We ran DFT (PBE) on a neutral Si-on-Sn antisite in SnSi4C5 (P3m1) (40-atom cell) and found that its average outward displacement of the defect's nearest neighbors is -0.188 Å and its maximum host-atom displacement is 0.242 Å. We ran DFT (PBEsol) on a neutral O vacancy (site 2 of 8) in Ge2SnSiO8 (P1) (36-atom cell) and found that its average outward displacement of the defect's nearest neighbors is -0.254 Å and its maximum host-atom displacement is 0.686 Å. We ran r2SCAN meta-GGA on a neutral P antisite on the Al site (PAl) (site 4 of 4) in ordered AlP0.75Sb0.25 (Cm) (32-atom supercell) and found that its average outward displacement of the defect's nearest neighbors is 0.065 Å and its maximum host-atom displacement is 0.146 Å. When a neutral Si antisite on the C site (SiC) (site 5 of 5) in 15R-SiC (R3m) (40-atom supercell) is calculated with DFT (PBE), the average outward displacement of the defect's nearest neighbors is 0.220 Å and the maximum host-atom displacement is 0.319 Å. We ran DFT (PBE) on a neutral In antisite on the Ga site (InGa) (site 2 of 2) in In2Ga2AlAs5 (Cm) (30-atom supercell) and found that its average outward displacement of the defect's nearest neighbors is 0.134 Å and its maximum host-atom displacement is 0.135 Å. When a neutral vacant Mg site (VMg) in ordered Mg0.5Cd0.5Te (P3m1) (36-atom supercell) is calculated with DFT (PBEsol), the average outward displacement of the defect's nearest neighbors is -0.253 Å and the maximum host-atom displacement is 0.308 Å. We ran DFT (PBEsol) on a neutral vacant P site (VP) (site 2 of 5) in Ga6P5As (P3m1) (36-atom supercell) and found that its average outward displacement of the defect's nearest neighbors is -0.276 Å and its maximum host-atom displacement is 0.639 Å. When a neutral vacant O site (VO) (next to 1 Ti and 1 Zr) in Pb2ZrTiO6 (Pmm2) (30-atom supercell) is calculated with DFT (PBE), the average outward displacement of the defect's nearest neighbors is 0.065 Å and the maximum host-atom displacement is 0.302 Å. We ran r2SCAN+D3(BJ) on a neutral vacant Mo site (VMo) (next to 3 S and 3 Se) in MoWS2Se2 (P3m1) (36-atom supercell) and found that its average outward displacement of the defect's nearest neighbors is 0.037 Å and its maximum host-atom displacement is 0.173 Å. We ran r2SCAN meta-GGA on a neutral Pt antisite on the Sn site (PtSn) in Sn3PtS7Se (R3m) (24-atom supercell) and found that its average outward displacement of the defect's nearest neighbors is -0.167 Å and its maximum host-atom displacement is 0.171 Å. We ran DFT (PBEsol) on a neutral P vacancy in In2PAs (P-4m2) (32-atom cell) and found that its average outward displacement of the defect's nearest neighbors is -0.267 Å and its maximum host-atom displacement is 0.289 Å. We ran DFT (PBE) on a neutral vacant S site (VS) (site 2 of 2) in Ga2Se2S (P1) (30-atom supercell) and found that its average outward displacement of the defect's nearest neighbors is -0.064 Å and its maximum host-atom displacement is 0.724 Å. We ran DFT (PBE) on a neutral vacant Ba site (VBa) (site 2 of 2) in BaI2 (P31m) (27-atom supercell) and found that its average outward displacement of the defect's nearest neighbors is 0.170 Å and its maximum host-atom displacement is 0.555 Å. When a neutral vacant N site (VN) (site 1 of 4) in alpha-Si3N4 (P31c) (28-atom supercell) is calculated with DFT (PBEsol), the average outward displacement of the defect's nearest neighbors is -0.053 Å and the maximum host-atom displacement is 0.200 Å. When a neutral Sn antisite on the Si site (SnSi) (site 4 of 8) in Sn3GeSi8 (Cm) (36-atom supercell) is calculated with DFT (PBEsol), the average outward displacement of the defect's nearest neighbors is 0.168 Å and the maximum host-atom displacement is 0.186 Å. We ran DFT (PBE) on a neutral Fe antisite on the Ni site (FeNi) in Fe5CoPd2Ni2 (P2/m) (30-atom supercell) and found that its average outward displacement of the defect's nearest neighbors is 0.011 Å and its maximum host-atom displacement is 0.044 Å. We ran DFT (PBEsol) on a neutral Si antisite on the Ti site (SiTi) in TiSi4C5 (R3m) (40-atom supercell) and found that its average outward displacement of the defect's nearest neighbors is -0.094 Å and its maximum host-atom displacement is 0.131 Å. When a neutral vacant Sc site (VSc) (site 1 of 3) in YSc3InN5 (Cm) (30-atom supercell) is calculated with DFT (PBEsol), the average outward displacement of the defect's nearest neighbors is 0.183 Å and the maximum host-atom displacement is 0.243 Å. We ran DFT (PBEsol) on a neutral Zr vacancy in CuZr2Sb3 (P-4m2) (24-atom cell) and found that its average outward displacement of the defect's nearest neighbors is -0.027 Å and its maximum host-atom displacement is 0.203 Å. When a neutral In antisite on the Al site (InAl) in InGaAlSb3 (P3m1) (24-atom supercell) is calculated with DFT (PBE), the average outward displacement of the defect's nearest neighbors is 0.114 Å and the maximum host-atom displacement is 0.149 Å. When a neutral vacant Ge site (VGe) (next to 2 Ge and 2 Si) in ordered Ge0.75Si0.25 (P-4m2) (32-atom supercell) is calculated with DFT (PBE), the average outward displacement of the defect's nearest neighbors is -0.202 Å and the maximum host-atom displacement is 0.354 Å. When a neutral Nb vacancy in YNbO4 (P21) (24-atom cell) is calculated with DFT (PBEsol), the average outward displacement of the defect's nearest neighbors is 0.412 Å and the maximum host-atom displacement is 1.464 Å. When a neutral Sc antisite on the Al site (ScAl) (site 2 of 2) in Sc3InAl2N6 (C2) (36-atom supercell) is calculated with r2SCAN meta-GGA, the average outward displacement of the defect's nearest neighbors is 0.082 Å and the maximum host-atom displacement is 0.088 Å. When a neutral Sb-on-Ni antisite in La2NiZnSb4 (P-4m2) (32-atom cell) is calculated with DFT (PBE), the average outward displacement of the defect's nearest neighbors is 0.310 Å and the maximum host-atom displacement is 0.317 Å.